Q: What does SOGGA give for AsHfMo [P6̄2m] (remark: doubtful: it includes the strain energy of another functional's geometry)?
A: The formation energy per atom is -0.76 eV per atom.

Q: What does DFT (r2SCAN) give for SrCaRh2Ge2 [P4mm]?
A: The formation energy per atom is -0.78 eV per atom.